{"compound": "Ta0.54Hf0.31Si0.09Zr0.06Ox glass", "method": "r2SCAN with HSE06's shift", "remark": "a learned potential made the glass", "calculated E_Tauc [eV]": 4.84, "n(633 nm)": 2.051}
{"compound": "SiTaOx glass (Si:Ta = 89:11)", "method": "HSE06", "remark": "a learned potential made the glass", "calculated electronic gap counting tail states [eV]": 5.95}
{"compound": "Si0.61Ge0.31Al0.08Ox glass", "method": "r2SCAN with HSE06's shift", "remark": "a learned potential made the glass", "calculated E_Tauc [eV]": 5.61, "n(633 nm)": 1.535}
{"compound": "silver-gallium-selenium glass (25 at.% Ag, 25 at.% Ga and 50 at.% Se)", "method": "r2SCAN", "remark": "a learned potential made the glass", "ε(0)": 13.3}
{"compound": "Sn0.69In0.22Si0.09Ox glass", "method": "r2SCAN+rVV10", "remark": "a learned potential made the glass", "material density [g/cm^3]": 6.288, "elastic modulus (E) [GPa]": 116, "avg. CN of cations": 5.63, "bond length (mean) [angstrom]": 2.058, "formation energy [eV per atom]": -1.86}
{"compound": "Zr0.49Nb0.37Ti0.14Ox glass", "method": "r2SCAN with HSE06's shift", "remark": "a learned potential made the glass", "calculated E_Tauc [eV]": 4.22, "n(633 nm)": 2.235}
{"compound": "Zn0.35Si0.33B0.32Ox glass", "method": "r2SCAN with HSE06's shift", "remark": "a learned potential made the glass", "calculated E_Tauc [eV]": 4.87, "n(633 nm)": 1.601}
{"compound": "Si0.39Ti0.31Nb0.3Ox glass", "method": "r2SCAN+rVV10", "remark": "a learned potential made the glass", "material density [g/cm^3]": 3.268, "elastic modulus (E) [GPa]": 68.1, "avg. CN of cations": 4.74, "bond length (mean) [angstrom]": 1.815, "formation energy [eV per atom]": -3.00}
{"compound": "zinc indium oxide glass (Zn0.65In0.35O1.175)", "method": "r2SCAN+rVV10", "remark": "a learned potential made the glass", "material density [g/cm^3]": 6.178, "elastic modulus (E) [GPa]": 96.2, "avg. CN of cations": 4.63, "bond length (mean) [angstrom]": 2.055, "formation energy [eV per atom]": -1.63}
{"compound": "Hf0.69Ba0.31Ox glass", "method": "r2SCAN with HSE06's shift", "remark": "a learned potential made the glass", "calculated E_Tauc [eV]": 5.42, "n(633 nm)": 1.962}
{"compound": "Hf-O-N glass (N/(N+O) = 0.11)", "method": "r2SCAN+rVV10", "remark": "a learned potential made the glass", "material density [g/cm^3]": 9.683, "elastic modulus (E) [GPa]": 159, "avg. CN of cations": 6.31, "bond length (mean) [angstrom]": 2.117, "formation energy [eV per atom]": -3.49}
{"compound": "Al0.59Y0.28Zr0.13Ox glass", "method": "r2SCAN with HSE06's shift", "remark": "a learned potential made the glass", "calculated E_Tauc [eV]": 5.61, "n(633 nm)": 1.836}
{"compound": "amorphous Al70B25Zr5 oxide", "method": "r2SCAN with HSE06's shift", "remark": "a learned potential made the glass", "calculated E_Tauc [eV]": 5.65, "n(633 nm)": 1.680}
{"compound": "Ti0.59La0.36Hf0.05Ox glass", "method": "r2SCAN", "remark": "a learned potential made the glass", "ε(0)": 26.6}
{"compound": "Ge–Sb–Te–Se glass (14 at.% Ge, 9 at.% Sb, 16.2 at.% Te and 60.8 at.% Se)", "method": "r2SCAN+D3", "remark": "a learned potential made the glass", "formation energy [eV per atom]": -0.0929}
{"compound": "Hf0.52La0.37Al0.11Ox glass", "method": "r2SCAN with HSE06's shift", "remark": "a learned potential made the glass", "calculated E_Tauc [eV]": 5.48, "n(633 nm)": 2.030}